formula, symmetry, case, functional, shear modulus [GPa], Young's modulus [GPa]
tetragonal BaLaScOsSiO3, #129, -, DFT-r2SCAN, 66, 170
CsLi2Sb, P-3m1, -, r2SCAN+rVV10, 10, 25
monoclinic CoRhGeO5, #14, no spin, DFT-r2SCAN, 133, 336
tetragonal MoO2, #141, -, r2SCAN+U, 48, 133
RbSc2Hf5N8, R-3m, -, DFT-r2SCAN, 127, 312
monoclinic CoNi3Pt2, #12, -, DFT-r2SCAN, 98, 257
rhombohedral Ba3NiO4, #167, -, DFT-r2SCAN, 36, 94
monoclinic Ca5N3, #12, -, r2SCAN+rVV10, 31, 78
trigonal ScHfW3C5, #156, -, DFT-r2SCAN, 194, 481
trigonal Ti11MoSn6, #162, -, DFT-r2SCAN, 52, 137
hexagonal La3MnGaSe7, #173, -, r2SCAN+rVV10, 26, 66
trigonal Zr3B2CS2, #156, -, DFT-r2SCAN, 34, 86
BaLaPd2, Amm2, -, DFT-r2SCAN, 14, 38
monoclinic KS9, #15, -, r2SCAN+rVV10, 5, 14
orthorhombic BaSc35As25S10, #25, -, DFT-r2SCAN, 61, 149
Mg3Mn2Ti5N10, Cm, -, DFT-r2SCAN, 169, 408
triclinic Zr7SnO16, #2, -, DFT-r2SCAN, 83, 217
orthorhombic LaTi3NbN5, #25, -, DFT-r2SCAN, 155, 384
trigonal CaInSn2N2, #164, -, r2SCAN+rVV10, 36, 90
tetragonal ScTiGa4, #119, -, DFT-r2SCAN, 66, 162
NaTaB3, R-3m, -, r2SCAN+rVV10, 58, 146
monoclinic CsNb4O10, #14, -, DFT-r2SCAN, 21, 54
orthorhombic Cs2RbAl2AsSe3, #62, -, r2SCAN+rVV10, 11, 27
tetragonal NiIrSi4, #141, -, DFT-r2SCAN, 60, 162
orthorhombic Zn3(BO3)2, #58, -, DFT-r2SCAN, 56, 150
orthorhombic CuSc3O6, #73, -, DFT-r2SCAN, 79, 204
HfTiO4, P-1, -, DFT-r2SCAN, 75, 198
cubic Y2Mn2O7, #227, -, DFT-r2SCAN, 121, 306
rhombohedral Ti14W4B4C17, #166, -, DFT-r2SCAN, 203, 493
Zn2SiO4, R-3, -, r2SCAN+rVV10, 34, 94
tetragonal Y8Bi7Te9, #115, -, DFT-r2SCAN, 32, 81
orthorhombic Sr3Ni6As2P4, #71, -, DFT-r2SCAN, 40, 101